## layered Ruddlesden-Popper perovskite Sr4Ti3O10, (001) film clamped to the lattice of LaNiO3, space group Cmce, the ideal Ruddlesden-Popper cell's axes a ≤ b
PBEsol on r2SCAN+rVV10 geometries results
remark: not checked against measurements; the Ruddlesden-Popper cell can't hold tilts that may lower it
average Born effective charge of Sr along the a axis: 2.46 e
average Born effective charge of Sr along the b axis: 2.46 e
average Born effective charge of Sr along the c axis: 2.67 e
average Born effective charge of Ti along the a axis: 7.33 e
average Born effective charge of Ti along the b axis: 7.33 e
average Born effective charge of Ti along the c axis: 5.88 e

## Ruddlesden-Popper phase Sr5Ti4O13 with 4 Ba substituted for Sr in a cell of 2 formula units, lowest arrangement found, stress-free, space group Fmm2, the ideal Ruddlesden-Popper cell's axes a ≤ b
PBEsol on r2SCAN+rVV10 geometries results
remark: not checked against measurements
average Born effective charge of Sr along the a axis: 2.43 e
average Born effective charge of Sr along the b axis: 2.43 e
average Born effective charge of Sr along the c axis: 2.92 e
average Born effective charge of Ba along the a axis: 2.82 e
average Born effective charge of Ba along the b axis: 2.82 e
average Born effective charge of Ba along the c axis: 2.45 e